First-principles data

According to r2SCAN+D3(BJ), Sn6SiGe5 in Cm has an enthalpy of mixing ΔH_mix from the Imm2 end members SnGe and SnSi of -1.412 meV atom⁻¹.
At the DFT-r2SCAN level, Rb2PbCd2Te4 in C2/m (on the lattice of Rb2PbCd2Se4) shows a computed direct gap E_g,dir of 1.496 eV.
According to DFT-PBEsol, YAgZrS4 in Imma (remark: without LO-TO splitting) has an ω_max(Γ) of 345 1/cm.
According to DFT-r2SCAN, AlNi6Ta in No. 123 has a mean atomic volume of 11 Å3/atom.